ZrTiSn2S8, sheet | MACE-MPA-0 (machine-learned potential) | energy of mixing from TiSnS4 and ZrSnS4 as such sheets: 1.734 meV/atom